evGW0@r2SCAN gives a sheet of CrSCl [P3m1] (1 layer) a computed band gap of 4.33 eV.
DFT (r2SCAN) predicts that CaMgTeSO8 [P3m1] has a density of 3.501 g/cm³, a mean distance to the nearest neighbour of 1.735 Å, a lattice constant a of 5.429 Å, a lattice constant c of 6.541 Å, a mean distance from S to its 4 nearest neighbours of 1.484 Å and a mean distance from Te to its 4 nearest neighbours of 1.796 Å.